r²SCAN predicts that Au1 Ba6 Ir1 Pd2 in R3, rhombohedral has a quadrupole coupling size (Au) of 106 MHz and a highest NQR line (Au) of 53.1 MHz. r²SCAN predicts that the TiCo2/GaN(0001) contact has an interface energy of 0.78 J/m².